{"formula": "clean NiAl(110)", "case": "ordered monolayer of the carboxylic acid C7HF5O2 (R-COOH → RCOO* + ½ H2, R = pentafluorophenyl)", "xc": "rev-vdW-DF2", "remark": "this kind of calculation missed its lab check", "packing density with the lowest energy per molecule (out of 2.89, 3.46 and 4.33) [molecules/nm²]": 4.33}
{"formula": "pristine (111) facet of Pt", "case": "ordered monolayer of the sulfonic acid C8H18O3S (R-SO3H → RSO3* + ½ H2, R = octyl)", "xc": "rev-vdW-DF2", "remark": "this kind of calculation missed its lab check; at one density or more, includes a rearrangement of the surface", "packing density with the lowest energy per molecule (out of 3.75, 4.28 and 5) [molecules/nm²]": 4.28}
{"formula": "bare Co(0001)", "case": "ordered monolayer of the amine C10H6F17N (R-NH2 → RNH2*, R = 1H,1H,2H,2H-perfluorodecyl)", "xc": "rev-vdW-DF2", "remark": "this kind of calculation missed its lab check", "packing density with the lowest energy per molecule (out of 2.72, 3.17 and 3.81) [molecules/nm²]": 2.72}
{"formula": "pristine (111) facet of Ir", "case": "ordered monolayer of the alkyne C12H5F17 (R-C≡CH → RCC* + ½ H2, R = 1H,1H,2H,2H-perfluorodecyl)", "xc": "r2SCAN+rVV10 on rev-vdW-DF2 geometries", "remark": "this kind of calculation missed its lab check", "packing density with the lowest energy per molecule (out of 2.24, 2.62 and 3.14) [molecules/nm²]": 2.62}